First-principles data

Sc4Co [I4/m, tetragonal]; r²SCAN-L; density of states N(E) averaged over approximately E_F ± 0.2 eV 1.185 states/eV per atom
AuAlTeSe [P4mm, tetragonal], at 4 GPa; DFT-r2SCAN; density of states N(E) averaged over approximately E_F ± 0.2 eV 0.216 states/eV per atom
InSbSTe2 [Imm2, orthorhombic], on the lattice of BiSbSTe2; AM05; density of states N(E) averaged over approximately E_F ± 0.2 eV 0.503 states/eV per atom
Ir4Al5Ge [Cmmm, orthorhombic]; WC; density of states N(E) averaged over approximately E_F ± 0.2 eV 0.533 states/eV per atom
rutile vanadium dioxide [P4_2/mnm, tetragonal]; r²SCAN+SOC; density of states N(E) averaged over approximately E_F ± 0.2 eV 0.461 states/eV per atom; maximum local spin moment 1.112 μB; maximum absolute m_orb over all atomic sites 0.022 μB
CuCo2Sn2 [Pmma, orthorhombic]; DFT-r2SCAN; density of states N(E) averaged over approximately E_F ± 0.2 eV 0.440 states/eV per atom; spin polarization P close to the Fermi level -5.43 %; maximum local spin moment 0.891 μB
Co3PtCu3 [R3m]; DFT-r2SCAN; density of states N(E) averaged over approximately E_F ± 0.2 eV 0.685 states/eV per atom; spin polarization P close to the Fermi level -58.57 %; maximum local spin moment 1.971 μB
CeNiCd [P-62m, hexagonal]; DFT-HSE06; density of states N(E) averaged over approximately E_F ± 0.2 eV 0.826 states/eV per atom
CrFeH [Pmma, orthorhombic], +0.75% biaxial strain in the (100) plane; LAK; density of states N(E) averaged over approximately E_F ± 0.2 eV 0.717 states/eV per atom
Nb4Ru5Ag [C2/m, monoclinic]; DFT-r2SCAN; density of states N(E) averaged over approximately E_F ± 0.2 eV 0.553 states/eV per atom; isotropic shear modulus μ (Hill approximation) 81.47 GPa; isotropic Young's modulus in the Voigt–Reuss–Hill (VRH) scheme 218.4 GPa; VRH Poisson's ratio 0.341; longitudinal wave speed c_L in a polycrystal 5.697 km s⁻¹; polycrystalline shear wave velocity 2.801 km s⁻¹
Ti2Cu6B [Fm-3m]; DFT (LDA); density of states N(E) averaged over approximately E_F ± 0.2 eV 1.144 states/eV per atom
MgSrCaFeO6 [F-43m, cubic]; DFT (LDA); density of states N(E) averaged over approximately E_F ± 0.2 eV 0.358 states/eV per atom; spin polarization P close to the Fermi level -76.18 %; maximum local spin moment 2.237 μB